compound, space group, case, method, remark, result
Ti₂AlC MAX phase, P6₃/mmc, "iridium-for-aluminum substitution, dopant: Ir, 25%", GGA-PBEsol, -, density of states N(E) averaged over approximately E_F ± 0.4 eV 0.474 states/eV per atom
tetragonal intermetallic YPtCuGa₂, P4/nmm, "scandium-for-yttrium substitution, substitution level 1/6", GGA-PBEsol, doubtful: it relaxed to a cell whose proportions differ from the given one's by over 8%, density of states N(E) averaged over approximately E_F ± 0.4 eV 0.526 states/eV per atom
HfPt2NiSi4, Pm, "Al substituting for Si (next to 2 Ni), 1 in 16", HSE, -, density of states N(E) averaged over approximately E_F ± 0.4 eV 0.258 states/eV per atom
Cs2PdCuCl6, I4/mmm, "neutral Cl vacancy (next to 1 Cu and 1 Pd), 30-atom cell", DFT-LDA, -, density of states N(E) averaged over approximately E_F ± 0.4 eV 0.323 states/eV per atom
orthorhombic intermetallic Rh₂AgZn₃, Cmmm, -, WC, -, density of states N(E) averaged over approximately E_F ± 0.4 eV 0.236 states/eV per atom
Ti2Co, Fd-3m, "W substituting for Ti (6-fold site), 1 in 16", HSE, "doubtful: the average over energy may be far from the value at the Fermi level itself, and can even change the other way", density of states N(E) averaged over approximately E_F ± 0.4 eV 0.679 states/eV per atom
NiCu3, I4/mmm, -, HSE03, -, density of states N(E) averaged over approximately E_F ± 0.4 eV 0.307 states/eV per atom
CuAu-type NbIr, -, -, MGGAC, -, density of states N(E) averaged over approximately E_F ± 0.4 eV 0.823 states/eV per atom
tetragonal TiAl₃ (titanium trialuminide), I4/mmm, -, optB88-vdW, -, density of states N(E) averaged over approximately E_F ± 0.4 eV 0.388 states/eV per atom
trigonal Ba₃Fe₂InO₉ (barium iron indium oxide), P3̄m1, "neutral vacant barium site (site 1 of 2), 30-site supercell", AM05, -, density of states N(E) averaged over approximately E_F ± 0.4 eV 0.309 states/eV per atom; spin polarisation near the Fermi level -20.81 %; net μ_spin per cell 14.45 μB; maximum atom-resolved spin moment 2.735 μB
1T-titanium diselenide, -, -, DFT-LDA, -, density of states N(E) averaged over approximately E_F ± 0.4 eV 0.356 states/eV per atom
hexagonal intermetallic ZrPtAl, P6̄2c, "palladium-for-platinum substitution (next to 6 Al and 3 Zr), substitution level 1/12", HSE03, -, density of states N(E) averaged over approximately E_F ± 0.4 eV 0.348 states/eV per atom